Computed values

Within mBEEF, Co substituting for Fe in TiNbFe4 (F-43m) (1 in 16) (remark: doubtful) is found to have a DOS within ~0.4 eV of EF of 0.899 states/eV per atom, a DOS spin polarization near EF of -23.11 %, a total spin magnetic moment of the cell of 24.31 Bohr magnetons and a largest local magnetic moment (spin contribution) of 2.322 Bohr magnetons.
A neutral nitrogen vacancy defect (site 1 of 5) in monoclinic Ta3W5C3N5 (Pm) (cell size N_atoms = 32) was studied in r²SCAN, where its DOS within ~0.4 eV of EF equals 0.418 states/eV per atom.
Within HISS, a neutral aluminum vacancy defect in orthorhombic Ag4Zn2Al (Cmmm) (cell size N_atoms = 28) is found to have a DOS within ~0.4 eV of EF of 0.248 states/eV per atom.
An yttrium substitutional on niobium in anti-NiAs-type niobium mononitride (1-in-18 replacement) was studied in r²SCAN+SOC, where its DOS within ~0.4 eV of EF equals 0.260 states/eV per atom.
Within HISS, a platinum substitutional on gold (next to 2 Au and 10 Cu) in orthorhombic Au3Cu13 (Amm2) (1-in-6 replacement) is found to have a DOS within ~0.4 eV of EF of 0.214 states/eV per atom.
A palladium substitutional on rhodium in orthorhombic Ir5Rh (Amm2) (1-in-6 replacement) was studied in MS-PBEl, where its DOS within ~0.4 eV of EF equals 1.239 states/eV per atom.
orthorhombic CaMg4Rh (Pmma) was studied in HSEsol, where its DOS within ~0.4 eV of EF equals 0.442 states/eV per atom.
Within v2-sregTM, a neutral yttrium vacancy defect in trigonal YAlSi (P31m) (cell size N_atoms = 54) is found to have a DOS within ~0.4 eV of EF of 0.424 states/eV per atom.
orthorhombic MnSnSb2O8 (Cmmm) was studied in PBEsol (remark: not the ground state), where its DOS within ~0.4 eV of EF equals 0.181 states/eV per atom, its DOS spin polarization near EF equals 64.97 % and its largest local magnetic moment (spin contribution) equals 3.889 Bohr magnetons.
quadruple perovskite AgCu3V4O12 was studied in r²SCAN (remark: doubtful: a missing or small moment may come from starting with too little spin, or none), where its DOS within ~0.4 eV of EF equals 0.378 states/eV per atom.
A cobalt substitutional on nickel (next to 2 In, 6 Ni and 3 Sb) in hexagonal Ni6In2SnSb (P-6m2) (1-in-24 replacement) was studied in HSE06, where its DOS within ~0.4 eV of EF equals 0.410 states/eV per atom.
Within HSE06, Al substituting for In (12-fold site) in HfCoIn5 (P4/mmm) (1 in 20) is found to have a DOS within ~0.4 eV of EF of 0.356 states/eV per atom.
A neutral Al vacancy in MoCo2Al (P4/mmm) (32-atom cell) was studied in r²SCAN+rVV10, where its DOS within ~0.4 eV of EF equals 0.569 states/eV per atom.
Within r²SCAN-L, hexagonal Ni5Si3 (P6_3/mcm) is found to have a DOS within ~0.4 eV of EF of 0.371 states/eV per atom.
rhombohedral Ca9Mg9Pd17AuSi18 (R3m) was studied in PBEsol, where its DOS within ~0.4 eV of EF equals 0.417 states/eV per atom.
An antimony substitutional on vanadium in hexagonal VMoN2 (P-6m2) (1-in-9 replacement) was studied in r²SCAN+SOC, where its DOS within ~0.4 eV of EF equals 0.468 states/eV per atom.